compound; space group; method; remark; result
Sc3InGa2N6; P3m1, no. 156; TASK; -; harmonic average of the effective mass of holes over crystal directions 0.532 m₀
In2GaAl2As5; Imm2, no. 44; HSE06 hybrid DFT; -; theoretical energy band gap 1.37 eV
Cs2VOF5; I4mm; GGA-PBEsol; -; "softest optical mode frequency at q = 0 (negative if unstable) 53.16 cm^-1; mean high-frequency relative permittivity 2.390; long-wavelength index of refraction (isotropic average) 1.546; double refraction (ne − no) 0.032"
TiRhPdCu; Pmmm; DFT-LDA; doubtful: it includes the strain energy of another functional's geometry; ΔEf -0.58 eV per atom